Simulation summary

DFT-PBE gives the (1 0 0) face of monoclinic Ni5Ag2 (C2/m) (film thickness 10.2 Å) a surface formation energy of 1.58 J/m^2.